GeSi5 (Pmma), -1.6% strain applied along the [010] axis by r2SCAN => m_h* (harmonic average over directions) 0.204 m₀, E(ε) − E(0) 2.900 meV per atom, applied uniaxial stress (σ > 0 for tension) -2.811 GPa